Calculated properties

When Ge-site Li in tetragonal Hf2Ge (hafnium germanide) in I4/mcm, #140 (sublattice concentration 1/8) is calculated with PBEsol, the N(E) within ~0.4 eV of EF is 0.619 states/eV per atom. When a neutral Cu-on-Si antisite (site 1 of 4) in orthorhombic La2NiCuSi4 (lanthanum nickel copper silicide) in Amm2, #38 (supercell size: 32 atoms) is calculated with HISS, the N(E) within ~0.4 eV of EF is 0.263 states/eV per atom. When Mn-site Cu in tetragonal MnPtNi2N (manganese platinum nickel nitride) in P4/mmm, #123 (sublattice concentration 1/8) is calculated with r2SCAN+rVV10, the N(E) within ~0.4 eV of EF is 0.740 states/eV per atom, the spin polarization ratio near the Fermi energy is -21.06 %, the net spin magnetization integrated over the cell is 2.163 μ_B and the highest spin magnetic moment among all atomic sites is 3.263 μ_B. When Cu-site Li in tetragonal SrCu2Si2 (strontium copper silicide) in I4/mmm, #139 (sublattice concentration 1/10) is calculated with PBEsol, the N(E) within ~0.4 eV of EF is 0.333 states/eV per atom. We ran r²SCAN on a neutral native Ca interstitial in tetragonal Ca2Ag5Zn2 intermetallic in P4/mmm, #123 (supercell size: 36 atoms) and found that its N(E) within ~0.4 eV of EF is 0.377 states/eV per atom. When hexagonal Y2SnN (yttrium tin nitride) in P63/mmc, #194 is calculated with r²SCAN, the N(E) within ~0.4 eV of EF is 0.329 states/eV per atom. We ran OFR2 on monoclinic ordered Zr2Se0.5S0.5 in C2/m, #12 (remark: doubtful: the average over energy may be far from the value at the Fermi level itself, and can even change the other way) and found that its N(E) within ~0.4 eV of EF is 0.597 states/eV per atom. We ran SOGGA on orthorhombic CaNiGa4 intermetallic in Pmma, #51 and found that its N(E) within ~0.4 eV of EF is 0.319 states/eV per atom.